hexagonal Ti5Si3 (pentatitanium trisilicide) (space group P6_3/mcm), fluorine diffusing interstitially, at the highest-energy saddle point for 3D diffusion, F coordinated by 2 Si and 3 Ti / r²SCAN / d_min(F-Si): 1.84 Å / d_min(F-Ti): 2.05 Å / distance from F to the nearest ideal Si lattice site: 1.36 Å / jump length of F: 1.51 Å